α-quartz SiO2 (P3221), Cu on Si's site, charge -2, spin 1/2, about C2 symmetry, nucleus: Si with 4 O at 1.59 to 1.62 Å, 5.94 Å from the atom with the most spin, mean of 2 alike | DD-PBE0 on HSE06 geometries | N↑ − N↓ in the atom's Voronoi cell: 0.000 electrons
a free-standing (-101) film of 4 cation layers cut from monoclinic (P21/c) HfO2, bare | one-shot HSE06 on r2SCAN+rVV10 orbitals and geometries (remark: not checked against measurements; the film left that phase as it relaxed, and what it became depends on the search; the k-mesh can miss a band edge) | mean IE of the two faces: 7.47 eV | E_vac − E_CBM averaged over both faces: 1.58 eV | calculated bandgap energy (counting any surface states): 5.89 eV